We ran r²SCAN+rVV10 on a free-standing (10-10) film of 3 cation layers cut from hexagonal (P-3m1) La2O3 (Miller indices referred to a 3.9 × 3.9 × 6.1 Å cell, clean surface) (remark: not checked against measurements) and found that its surface stress along the cell's 3.93 Å edge (positive if tensile) is 3.14 N/m, its surface stress perpendicular to the cell's 3.93 Å edge (positive if tensile) is -1.09 N/m and its magnitude of the shear surface stress along the cell's 3.93 Å edge is 0.37 N/m.